Calculated properties

tetragonal (P42/nmc) ZrO₂ co-doped with 6.25 at.% Ca and 12.5 at.% Nb (cation basis), zero stress, one Zr₂₆Nb₄Ca₂O₆₄ special quasirandom structure (SQS) by hybrid DFT (HSE06) (remark: the same calculation in r2SCAN+rVV10 missed its lab check; the tetragonal cell is distorted, and is tetragonal only on average; the cell is held, and may deform if free; linear only in small fields; functionals disagree widely) -> mean static permittivity (at fixed strain) 40.3, lowest principal static permittivity (at fixed strain) 19.1, middle principal static permittivity (at fixed strain) 39.3, highest principal static permittivity (at fixed strain) 62.4
polar orthorhombic (Pca21) ZrO2 with Al on 12.5% of the cation sites and compensating vacancies on 3.12% of the O sites, with the dopants filling adjacent cation planes in turn, normal to the polar phase's c axis, stress-free, Zr28Al4O62 cell by DFT (r2SCAN) (remark: the polar phase is strongly distorted) -> mean static permittivity (at fixed strain) 26.9, static permittivity along the long axis a (at fixed strain) 20.5, static permittivity along b (at fixed strain) 28.8, static permittivity along the polar axis c (at fixed strain) 31.3
tetragonal (P42/nmc) Hf0.5Zr0.5O2 with La on 6.25% of the cation sites, Gd on 6.25% of the cation sites and compensating vacancies on 3.12% of the O sites, stress-free, one quasi-random Hf14Zr14La2Gd2O62 cell by DFT (r2SCAN) (remark: the same calculation in r2SCAN+rVV10 missed its lab check; the tetragonal cell is distorted, and is tetragonal only on average) -> mean static permittivity (at fixed strain) 39.3, lowest principal static permittivity (at fixed strain) 24.4, middle principal static permittivity (at fixed strain) 44.9, highest principal static permittivity (at fixed strain) 48.6
Ruddlesden-Popper Ca4Zr3O10, (001) film at -2% biaxial strain, space group P21/c, the ideal Ruddlesden-Popper cell's axes a ≤ b, single domain at 0 K and fixed strain by DFT (PBEsol) (remark: not checked against measurements; the Ruddlesden-Popper cell can't hold tilts that may lower it) -> mean static permittivity 31.8, static permittivity normal to the film 39.4, static permittivity along a 27.9, static permittivity along b 27.9, static permittivity along c 39.4